monoclinic Sr$_2$InTaO$_6$ in C2/m, tantalum-site vacancy (V$_{Ta}$) by r2SCAN with HSE06 band edges (remark: further charges may be stable) -> number of unpaired electrons per defect of charge +3 0.00, number of unpaired electrons per defect of charge +1 0.00, number of unpaired electrons per defect of charge -1 0.00, number of unpaired electrons per defect of charge -3 0.00, number of unpaired electrons per defect of charge -4 1, number of unpaired electrons per defect of charge -5 0.00
monoclinic Li$_5$TaO$_5$ in C2/m, magnesium replacing lithium (Mg$_{Li}$), site 4i at 0.29 0 0.15 by r2SCAN with HSE06 band edges (remark: further charges may be stable) -> number of unpaired electrons per defect of charge +1 0.00, number of unpaired electrons per defect of charge 0 1
parawollastonite (CaSiO3) in P21/c, N on O's site, site 4e at 0.27 0.12 0.39 by r2SCAN with HSE06 band edges -> number of unpaired electrons per defect of charge +1 2, number of unpaired electrons per defect of charge 0 1, number of unpaired electrons per defect of charge -1 0.00
monoclinic tungstic oxide (WO$_3$) in P2$_1$/c, niobium replacing tungsten (Nb$_{W}$) by r2SCAN with HSE06 band edges -> number of unpaired electrons per defect of charge +2 1, number of unpaired electrons per defect of charge +1 0.00, number of unpaired electrons per defect of charge -1 0.00
orthorhombic barium magnesium tetrafluoride (BaMgF$_4$) in Cmc2$_1$, oxygen replacing fluorine (O$_{F}$), site 4a at 0 0.48 0.35 by r2SCAN with HSE06 band edges -> number of unpaired electrons per defect of charge +2 1, number of unpaired electrons per defect of charge +1 0.00, number of unpaired electrons per defect of charge 0 1, number of unpaired electrons per defect of charge -1 0.00
SrMgB2O5 in P21/c, B vacancy, site 4e at 0.18 0.09 0.43 by r2SCAN with HSE06 band edges -> number of unpaired electrons per defect of charge +2 1, number of unpaired electrons per defect of charge +1 0.00, number of unpaired electrons per defect of charge 0 1, number of unpaired electrons per defect of charge -1 0.00, number of unpaired electrons per defect of charge -2 1, number of unpaired electrons per defect of charge -3 0.00
rhombohedral Ba$_3$Lu$_4$O$_9$ in R3, zirconium replacing lutetium (Zr$_{Lu}$), site 3a at 0 0 0.3 by r2SCAN with HSE06 band edges (remark: further charges may be stable) -> number of unpaired electrons per defect of charge +1 0.00, number of unpaired electrons per defect of charge 0 1
monoclinic hafnium dioxide, zirconium replacing hafnium (Zr$_{Hf}$) by r2SCAN with HSE06 band edges (remark: further charges may be stable) -> number of unpaired electrons per defect of charge 0 0.00, number of unpaired electrons per defect of charge -1 1, number of unpaired electrons per defect of charge -2 0.00
V2O5 in Pnma, N on O's site, site 4c at 0.07 0.25 0.54 by r2SCAN+rVV10 with HSE06 band edges (remark: further charges may be stable) -> number of unpaired electrons per defect of charge +3 0.00, number of unpaired electrons per defect of charge +2 1, number of unpaired electrons per defect of charge +1 0.00, number of unpaired electrons per defect of charge -1 0.00
ordered chalcopyrite zinc tin diphosphide, manganese replacing tin (Mn$_{Sn}$) by r2SCAN with HSE06 band edges -> number of unpaired electrons per defect of charge +1 2, number of unpaired electrons per defect of charge 0 3, number of unpaired electrons per defect of charge -1 4, number of unpaired electrons per defect of charge -2 5
RbZr2(PO4)3 in R-3c, O vacancy, site 36f at 0.03 0.2 0.9 by r2SCAN with HSE06 band edges -> number of unpaired electrons per defect of charge +2 0.00, number of unpaired electrons per defect of charge 0 0.00, number of unpaired electrons per defect of charge -1 1, number of unpaired electrons per defect of charge -2 2
orthorhombic Ca$_2$BiVO$_6$ in Cmc2$_1$, tin replacing bismuth (Sn$_{Bi}$) by r2SCAN with HSE06 band edges -> number of unpaired electrons per defect of charge +1 0.00, number of unpaired electrons per defect of charge 0 1, number of unpaired electrons per defect of charge -1 0.00
tetragonal zirconium oxide, interstitial magnesium atom (Mg$_{i}$) by r2SCAN with HSE06 band edges (remark: further charges may be stable) -> number of unpaired electrons per defect of charge +2 0.00, number of unpaired electrons per defect of charge +1 1
monoclinic silicon(IV) selenide (SiSe$_2$) in P2$_1$/c, aluminum replacing silicon (Al$_{Si}$), site 4e at 0.36 0.2 0.36 by r2SCAN+rVV10 with HSE06 band edges (remark: further charges may be stable) -> number of unpaired electrons per defect of charge 0 1, number of unpaired electrons per defect of charge -1 0.00
GaAl2N3 in Cc, C on N's site, site 4a at 0.37 0.41 0.12 by r2SCAN with HSE06 band edges -> number of unpaired electrons per defect of charge +1 2, number of unpaired electrons per defect of charge 0 1, number of unpaired electrons per defect of charge -1 0.00
monoclinic SiSeS in C2/m, fluorine replacing sulfur (F$_{S}$) by r2SCAN+rVV10 with HSE06 band edges -> number of unpaired electrons per defect of charge +1 0.00, number of unpaired electrons per defect of charge 0 1, number of unpaired electrons per defect of charge -1 0.00
tetragonal SrMg$_3$SiN$_4$ in I4$_1$/a, lithium replacing strontium (Li$_{Sr}$) by r2SCAN with HSE06 band edges (remark: further charges may be stable) -> number of unpaired electrons per defect of charge 0 1, number of unpaired electrons per defect of charge -1 0.00
hexagonal RbZnBe$_3$F$_9$ in P$\bar{6}$c2, fluorine-site vacancy (V$_{F}$), site 12l at 0.08 0.42 0.12 by r2SCAN with HSE06 band edges -> number of unpaired electrons per defect of charge +1 0.00, number of unpaired electrons per defect of charge 0 1, number of unpaired electrons per defect of charge -1 0.00
La2W2O9 in P-1, N on O's site, site 2i at 0.49 0.15 0.72 by r2SCAN with HSE06 band edges (remark: further charges may be stable) -> number of unpaired electrons per defect of charge +3 0.00, number of unpaired electrons per defect of charge +2 1, number of unpaired electrons per defect of charge +1 0.00, number of unpaired electrons per defect of charge -1 0.00
tetragonal Cu$_2$InAlTe$_4$ in I$\bar{4}$, silicon replacing aluminum (Si$_{Al}$) by r2SCAN+rVV10 with HSE06 band edges -> number of unpaired electrons per defect of charge +1 0.00, number of unpaired electrons per defect of charge 0 1, number of unpaired electrons per defect of charge -1 0.00
rhombohedral RbYS$_2$ in R$\bar{3}$m, rubidium antisite on the yttrium site (Rb$_{Y}$) by r2SCAN+rVV10 with HSE06 band edges (remark: further charges may be stable) -> number of unpaired electrons per defect of charge -1 1, number of unpaired electrons per defect of charge -2 0.00
monoclinic BaP$_3$ in C2/m, selenium replacing phosphorus (Se$_{P}$), site 8j at 0.08 0.27 0.71 by r2SCAN+rVV10 with HSE06 band edges -> number of unpaired electrons per defect of charge +1 0.00, number of unpaired electrons per defect of charge 0 1, number of unpaired electrons per defect of charge -1 0.00
cubic Zn$_4$Se$_3$S in P$\bar{4}$3m, manganese replacing zinc (Mn$_{Zn}$) by r2SCAN with HSE06 band edges -> number of unpaired electrons per defect of charge 0 5
MgSn(BO3)2 in R-3, Al on Mg's site by r2SCAN with HSE06 band edges -> number of unpaired electrons per defect of charge +1 0.00, number of unpaired electrons per defect of charge 0 1, number of unpaired electrons per defect of charge -1 0.00